Crystal & Case & Functional & Remark & ¹H Fermi contact hyperfine coupling [MHz] & Smallest-magnitude principal value of the ¹H hyperfine tensor [MHz] & ¹H HFCC (intermediate-magnitude principal component) [MHz] & A_max(¹H) (hyperfine principal value of largest magnitude) [MHz] \\
\hline
low-density a-InGaZnO4 model with ρ = 5.53 g·cm⁻³ & H atom (neighbours Zn at 1.61 Å (which has 3 O), In at 2.13 Å (4 O); nearest O at 2.50 and 2.81 Å) at an O vacancy with one H 2.6 Å away (charge 0; as H on metal; the missing O was bonded to 1 Ga and 3 Zn; the metals nearest to the vacant site are Ga at 2.0 Å, Zn at 2.3 Å, Zn at 2.6 Å, Zn at 2.8 Å and Zn at 3.3 Å) & HSE06 on r2SCAN geometries & not checked against measurements; a learned potential made the glass; the structure isn't a minimum in HSE06; it may ionize in a larger cell; this form is never the stable one in HSE06 & 18.7 & 17.1 & 17.2 & 21.9 \\